Calculated properties

When LiCuGa2S4 [Aem2] is calculated with PBE0 (remark: doubtful: it includes the strain energy of another functional's geometry), the energy per atom referenced to the I-4 atomic arrangement is 49.72 meV/atom.
When ordered PdNiSi0.5Ge1.5 [#6] is calculated with r2SCAN meta-GGA, the d_min(Si–first shell) is 2.364 Å and the longest Si bond length in the first coordination shell is 2.722 Å.
We ran DFT (PBEsol) on Ga2YScO6 [#155] (under 4.5 GPa) and found that its lattice constant a is 5.325 Å, its c-axis length is 12.68 Å, its calculated density is 5.908 g cm⁻³, its mean nearest-neighbour (NN) spacing is 1.975 Å and its ⟨dNN⟩ (Ga site, 6-fold coordination) is 1.950 Å.
We ran AM05 on RhAl5 [Amm2] and found that its average DOS within approximately ±0.2 eV of the Fermi level is 0.404 states/eV per atom.
When Mn3Ta3Sb2 [#25] ((010)-plane biaxial strain: +2.4%) is calculated with vdW-DF-cx, the net spin moment is 0.73 μB/atom.
When AlCo3 [#164] is calculated with DFT (PBE) (remark: not the ground state; doubtful), the average DOS within approximately ±0.2 eV of the Fermi level is 1.093 states/eV per atom.
We ran PET-MAD-S 1.6 (machine-learned potential) on ordered Cd0.75Zn0.25Se [#156] (+4.5% [11-20] uniaxial strain, lateral dimensions fixed) and found that its E_strain is 11.71 meV/atom and its σ (uniaxial, tension positive) is 2.971 GPa.
We ran PBE+D3(BJ) on ordered WSe0.5Te1.5 [#156] (under 6 GPa) and found that its lattice constant a is 3.365 Å, its c-axis length is 12.95 Å, its calculated density is 10.84 g cm⁻³, its mean nearest-neighbour (NN) spacing is 2.640 Å, its d_min(Te–first shell) is 2.690 Å and its longest Te bond length in the first coordination shell is 2.700 Å.